amorphous In-Ga-Zn-O (In:Ga:Zn = 1:4:1), Ga atom (bonded to 4 O; 3.57 Å from the defect) at an O vacancy (charge +2; the missing O was bonded to 1 In, 2 Ga and 1 Zn; nearest metals Ga at 1.9 Å, Zn at 2.2 Å, In at 2.3 Å, Ga at 2.4 Å and Ga at 3.5 Å) / HSE06 on r2SCAN geometries (remark: such values missed their lab check; a learned potential made the glass; includes a lasting rearrangement of the glass) / ⁷¹Ga C_Q: 14.8 MHz